Calculated properties

1. a shorted capacitor of wurtzite Zn0.67Mg0.33O (0001) between Ni-ended NiAl(001) electrodes, 8 cation planes thick, ordered alloy with zigzag chains of the rarer cation, CsCl-type NiAl strained to fit the film, abrupt single-domain model, planes counted from the interface that the polarization points away from: r2SCAN+rVV10 (remark: not checked against measurements) density of states at the Fermi level in cation plane 1 0.014 per eV per cation, density of states at the Fermi level in cation plane 2 0.0028 per eV per cation, density of states at the Fermi level in cation plane 3 0.00088 per eV per cation, density of states at the Fermi level in cation plane 4 0.00047 per eV per cation, density of states at the Fermi level in cation plane 5 0.00043 per eV per cation, density of states at the Fermi level in cation plane 6 0.00097 per eV per cation
2. reaction Ti(N(CH3)2)3(Cp)* → Ti(N(CH3)2)2(Cp)* + N(CH3)2* on Si-terminated C54-TiSi2(111) precovered with 3.3 N(CH3)2 per nm², slab cell with a surface area of 1.82 nm²: harmonic transition-state theory on r2SCAN+rVV10//rev-vdW-DF2 (remark: the same calculation in rev-vdW-DF2 missed its lab check on clean surfaces' barriers; may be too fast, as any rise to the separated fragments isn't counted) log10 of the forward rate constant in s⁻¹ (200 °C) -9.1, log10 of the forward rate constant in s⁻¹ (300 °C) -5.6, log10 of the forward rate constant in s⁻¹ (400 °C) -3.2, log10 of the reaction probability per collision from the gas (300 °C, if the layer doesn't block it) -17.9
3. substitutional Si on an Al site near the amorphous Al2O3/amorphous SiO2 interface, distance to interface 2 = 4.9 Å, in a-Al2O3, O coordination number 5: TASK (remark: one site in one model; a metastable level in HSE06; includes a wider rearrangement of the stack; the same calculation in HSE06 missed its lab check) transition level above valence band of amorphous Al2O3 (+1/0) 4.61 eV
4. AlN(10-10), with one NH2 on each top Al and one H on each top N, reacted acetic acid (split into C2H3O2 (with no bond to the surface) and H (on N)), coverage 1.08 per nm²: r2SCAN on r2SCAN+rVV10 geometries (remark: other products may be lower) shift of the vacuum level by the adsorbate (relative to the adsorbate-free surface) 0.33 eV
5. clean Ge(001)-(2×1) under −3.0% biaxial strain, neutral Se atom on Ge's site, in-plane supercell area 1.20 nm²: r2SCAN+rVV10 mean length of the Se atom's bonds to the host (in the ninth atomic layer) 2.58 Å
6. alpha-SnO in No. 129, nearest-neighbor N_O–F_O pair, charge 0, C2 symmetry, atom: the defect's N, with 4 Sn as neighbours: r2SCAN on-site force constant (stiffest axis, with all other atoms held) 14.9 eV/Å², on-site force constant (middle axis, with all other atoms held) 12.5 eV/Å², on-site force constant (softest axis, with all other atoms held) 10.1 eV/Å²
7. 4H-SiC(000-1) surface with every top-layer C capped by one H, after 9.2 H per nm² are exchanged for I, removal of one surface atom as SiI4(g), 0.98 nm² slab cell: RPBE//r2SCAN+rVV10 (remark: not checked against measurements; an upper bound; on the hexagonally stacked one of this polytype's two terraces; this coverage is unstable against its neighbours, or a lower structure was missed) removal energy (at the easiest site found, with any ligands taken from the surface) -6.59 eV
8. product complex of the gas-phase protolysis Cu(P(CH3)3)Cp + HCOOH → Cu(P(CH3)3)(HCOO) + CpH, singlet state: PW6B95-D3(BJ)//ωB97X-D3(BJ) (remark: not checked against measurements) enthalpy at 298 K relative to the separated reactants -37.9 kJ/mol